Simulation summary

compound & symmetry & case & functional & remark & result \\
\hline
PtS₂Se₂Sn & P3m1 & Pt_Se⁰ center (next to 3 Pt), supercell size: 24 atoms, reference: pure elements & PET-OMat-S (machine-learned potential) & doubtful: it includes the strain energy of another functional's geometry & energy of formation 1.14 eV \\
tetragonal perovskite KNbO₃ & - & Sr_K center, on 1 of 8 sublattice sites & DFT-PBEsol & doubtful & substitution energy -2.60 eV \\